Crystal; Symmetry; System; Functional; Remark; Result
ordered Cd0.5Hg0.5Te; I-42d, No. 122; (1 1 0) surface plane, 13.8 Å film; HISS; -; E_vac − E_CBM 4.08 eV
KLiZnTe2; C2/m, No. 12; (1 0 0) surface plane, 12.0 Å film; optB86b-vdW; doubtful: it includes the strain energy of another functional's geometry; surface energy 0.43 J m⁻²
TaB; Cmcm, No. 63; Cl replacing B, 12.5% Cl; r²SCAN; -; "unit-cell parameter a 3.326 Å; b 9.041 Å; lattice constant c 3.197 Å; average nearest-neighbor distance at the 2-coordinate dopant site 2.309 Å; per-atom volume change ΔV/V_0 6.730 %"
CaNiIn2; Cmcm, No. 63; (0 0 1) surface plane, 11.3 Å film; HSE; -; WF 4.08 eV
ordered GaTe0.5Se0.25S0.25; -; neutral vacancy on the Ga sublattice (site 5 of 8) in a sheet, 32-atom cell; PBEsol+D3; doubtful; E_vac − E_CBM 5.21 eV
ordered In0.75Ga0.25SbSeTe2; Pm, No. 6; -; r²SCAN+D3(BJ); doubtful: the cell and its end members may not have kept one structure; ΔH_mix relative to InSbSeTe2 (R3m) and GaSbSeTe2 (R3m) 10.22 meV per atom
hexagonal Sb2Te; -; Ti replacing Sb (site 2 of 3), 1 in 24; HSE12s; -; "total spin moment per cell 1.03 μ_B; highest spin magnetic moment among all atomic sites 0.962 μ_B"
Hf2Sn3S10; P-3m1, No. 164; neutral vacancy on the Hf sublattice, 45-atom cell, from the pure elements; PET-OMAD-S+D3(BJ) (machine-learned potential); -; defect formation enthalpy ΔH_f 7.20 eV
ordered Cd0.25Zn0.75Se; Cm, No. 8; Mg replacing Zn (site 1 of 3), 1 in 12; GGA-PBEsol; -; ΔE_sub -1.05 eV
Sr2SbBr; I41/amd, No. 141; (1 0 1) surface plane, 11.6 Å film; HSE; -; computed minimum direct energy gap 1.909 eV
MgHgI2; P63/mmc; -; GGA-PBEsol; -; "ε_∞ (isotropic average) 3.853; orientationally averaged refractive index in the long-wavelength limit 1.963"
bridgmanite (MgSiO3); Pnma; Co substituting for Mg, 1 in 8; MVS; -; "total spin moment per cell 2.999 μ_B; highest spin magnetic moment among all atomic sites 2.697 μ_B"
Ti2Sn; Cmcm, No. 63; (0 0 1) surface plane, 6.6 Å film; HSE; -; average DOS within approximately ±0.2 eV of the Fermi level 1.001 states/eV per atom
TlFeBr3; Pnma; (001) surface, 7.5 Å film; r²SCAN; -; highest spin magnetic moment among all atomic sites 3.586 μ_B
YSc3Ni4; R-3m, No. 166; -; r²SCAN; -; average DOS within approximately ±0.2 eV of the Fermi level 0.626 states/eV per atom
Sc6Ir5Pt; Cmmm, No. 65; (0 1 0) surface plane, 13.3 Å film; mBEEF; doubtful: it includes the strain energy of another functional's geometry; surface energy 2.05 J m⁻²
AgNiTe2; R-3m, No. 166; Pb replacing Ag, 1 in 7; GGA-PBEsol; -; average DOS within approximately ±0.4 eV of the Fermi level 0.570 states/eV per atom
Sc3Zr3MnSb2; P-62m, No. 189; neutral vacancy on the Sb sublattice, 27-atom cell, from the pure elements; GGA-PBEsol; doubtful: it relaxed to a cell whose proportions differ from the given one's by over 8%; defect formation enthalpy ΔH_f 3.71 eV
In2AlAsSb2; I-4m2, No. 119; (1 0 0) surface plane, 6.6 Å film; HSE; -; E_vac − E_VBM 5.06 eV
ZrS3; P21/m, No. 11; Zn replacing Zr, 1 in 8; rVV10; -; ΔE_sub 5.49 eV
BaMgCu2; R-3m, No. 166; Ga replacing Mg, 1 in 8; r²SCAN+rVV10; -; average DOS within approximately ±0.4 eV of the Fermi level 0.516 states/eV per atom
PdNi5; P-62m, No. 189; (10-10) surface plane, 15.1 Å film; HSE12s; -; computed VBM–CBM gap 0.00 eV
Sc2BiO; P4/nmm, No. 129; (1 0 0) surface plane, 10.5 Å film; DFT-LDA; doubtful: it includes the strain energy of another functional's geometry; surface energy 1.21 J m⁻²
Ta4MoSSe9; Cm, No. 8; As replacing Se (site 9 of 9), 1 in 27; HSE12; -; average DOS within approximately ±0.4 eV of the Fermi level 0.466 states/eV per atom